DFT results

| compound | system | functional | remark | result |
|---|---|---|---|---|
| OH-terminated amorphous SiO$_{2}$ (4.1 OH nm⁻²) | reaction Mo(cht)(CO)3 → Mo(cht)(CO)2* + CO (Mo(cht)(CO)3 = tricarbonyl(cycloheptatriene)molybdenum) at a full inhibitor layer of bis(dimethylamino)dimethylsilane (bound by SiMe2(NMe2)2 + H* → SiC4H12N* + C2H7N; 2.1 per nm²), 1.45 nm² supercell, gas pressure 10 Pa | transition-state theory on HSE06-D3(BJ)//r2SCAN+rVV10 | not checked against measurements; an unconfirmed saddle; one patch of a glass that a learned potential made; other bonds change too; the slab has a lower form; with estimated vibrations | log10 of the net rate per site in s⁻¹, ignoring competing reactions (150 °C) -20.1; log10 of the net rate per site in s⁻¹, ignoring competing reactions (250 °C) -16.5; log10 of the net rate per site in s⁻¹, ignoring competing reactions (350 °C) -14.1 |
| Cl- and NH-capped β-Si$_{3}$N$_{4}$(0001) (6.0 and 6.0 sites/nm², respectively) | reaction Mo(CO)6 → Mo(CO)5* + CO, 1.50 nm² supercell, gas pressure 10 Pa | transition-state theory on rev-vdW-DF2//r2SCAN+rVV10 | this method missed its lab check on sticking probabilities | log10 of the net rate per site in s⁻¹, ignoring competing reactions (150 °C) -15.0; log10 of the net rate per site in s⁻¹, ignoring competing reactions (250 °C) -12.0; log10 of the net rate per site in s⁻¹, ignoring competing reactions (350 °C) -9.9; log10 of the net rate per site in s⁻¹, ignoring competing reactions (450 °C) -8.4 |